First-principles data

| Crystal | Case | Method | Remark | Result |
|---|---|---|---|---|
| amorphous Ga2O3 | reaction Ga-O + H2 → Ga-H + H-O of one molecule with one Ga-O bond, at one 1.79 Å bond picked for a low transition state, with the attacked Ga bonded to 4 O, and the leaving O to 2 Ga at an angle of 103° to the bond, at the transition state | r2SCAN+rVV10 | a learned potential made the glass; other bonds change too; reducing the cations instead may be far more favourable | net Bader charge of the gallium atom under attack 1.93 e; AIM charge on the departing oxygen atom -1.27 e; net atomic charge of the molecule's attacking H from Bader analysis -0.26 e; transferred-H Bader charge 0.28 e |
| amorphous InGaZnO4 | reaction Ga-O + NH3 → Ga-NH2 + H-O of one molecule with one Ga-O bond, at one 2 Å bond picked for a low transition state, with the attacked Ga bonded to 5 O, and the leaving O to 2 Ga and 2 In at angles of 93°, 100° and 121° to the bond, at the transition state | r2SCAN+rVV10 | a learned potential made the glass; other bonds change too; the attacked bond doesn't fully break | net Bader charge of the gallium atom under attack 1.96 e; AIM charge on the departing oxygen atom -1.34 e; Bader charge q of the N from the incoming molecule -1.36 e; transferred-H Bader charge 0.64 e |